Simulation summary

With optB86b-vdW on r2SCAN geometries, we obtain for Mn diffusion via vacancies in RhAl (Pm-3m) (on Al's site, paired with a vacancy of Al, rich limits set by the pure elements or spontaneous vacancies, ignoring other compounds) (remark: the same calculation in r2SCAN missed its lab check; diffusion in real samples may be far faster) a diffusion activation energy at the equilibrium vacancy concentration under Rh-rich conditions of 2.61 eV and a diffusion activation energy at the equilibrium vacancy concentration under Al-rich conditions of 4.34 eV.
Calculations on Sc diffusion via vacancies in Ti (P6_3/mmc) (on Ti's site, paired with a vacancy of Ti) with RPBE on r2SCAN geometries (remark: the same calculation in r2SCAN missed its lab check on differences between solutes; a structure wasn't relaxed in its final electronic state) yield an activation energy for diffusion including vacancy formation, thermal equilibrium vacancies of 2.55 eV and an extrinsic diffusion activation energy (fixed vacancy concentration) of 0.46 eV.
With r²SCAN, we obtain for Cd diffusion via vacancies in NbSi2 (P6_222) (on Si's site, paired with a vacancy of Si, rich limits set by the pure elements or spontaneous vacancies, ignoring other compounds) (remark: this method missed its lab check; diffusion in real samples may be far faster) a diffusion activation energy at the equilibrium vacancy concentration under Nb-rich conditions of 2.35 eV and a diffusion activation energy at the equilibrium vacancy concentration under Si-rich conditions of 3.15 eV.